Calculated properties

According to HSE06 on r²SCAN geometries, an H atom (neighbours In at 1.85 Å (which has 5 O), In at 1.93 Å (5 O); nearest O at 2.48 and 2.60 Å) at interstitial H (charge -1; as H on metal; nearest metals In at 1.8 Å, In at 1.9 Å, In at 2.6 Å, Zn at 3.2 Å and In at 3.6 Å) in amorphous InGaZnO4 (cooled at 270 K/ps) (remark: such values missed their lab check, which had only other elements; a learned potential made the glass; usually not the lowest form at this charge) has a C_Q (e²qQ/h) of ²H of 0.057 MHz and an asymmetry parameter η of the electric field gradient tensor of 0.41.
According to PBEsol ΔSCF on r²SCAN+rVV10 geometries, a surface O atom (bonded to Si, and to In of the adsorbate; 0.4 Å below the adsorbate-free surface's top heavy atom; one of 2 alike) beside the adsorbed product of the step O-H* + O-InMe2* → (O)2InMe* + CH4 (earlier: InMe3 binds at O-H and loses Me as CH4) on a-SiO2 (4.1 OH/nm²) (coverage = 0.69/nm2) (remark: its lab check passed, but had no case like this; one small patch, and a learned potential made the glass; the surface is metastable, as it has a lower form; the product may have lower forms) has an O 1s binding energy (referenced to the vacuum level of the adsorbate-free surface, calibrated to one measured line) of 536.77 eV and a ΔBE(O 1s) vs. the substrate peak of -1.39 eV.